Computed values

Ba4SeSH4 (Cmmm, No. 65) | vdW-DF3-opt2 | average electron effective mass: 0.49 m_e
BaSr5SO3Te2 (Cm, No. 8) | PBEsol (remark: doubtful) | average electron effective mass: 0.74 m_e
AsVO4 (I41/amd, No. 141) | r2SCAN | average electron effective mass: 0.74 m_e
RbLi2InBr4Cl2 (P-1) | PBEsol | average electron effective mass: 0.66 m_e
ScTlSe2 (P63/mmc, No. 194) | MN15-L | average electron effective mass: 0.42 m_e
Cs2Li3I5 (C2/m, No. 12) | r2SCAN | average electron effective mass: 0.34 m_e
Sr2CN2F2 (P-3m1, No. 164) | HISS | average electron effective mass: 0.63 m_e
SrZn2F6 (P-31m, No. 162) | optB88-vdW | average electron effective mass: 0.53 m_e
ScInS2 (R-3m, No. 166) | r2SCAN | average electron effective mass: 0.87 m_e
In3Al2P2As3 (R3m) | HISS | average electron effective mass: 0.11 m_e
KScTe2 (R-3m, No. 166) | MS1 | average electron effective mass: 0.67 m_e
MgHgTe2 (Cm) | LDA | average electron effective mass: 0.09 m_e